Calculated properties

Sc3Sb (No. 223); OFR2; density of states within about 0.2 eV of the Fermi energy: 1.185 states/eV per atom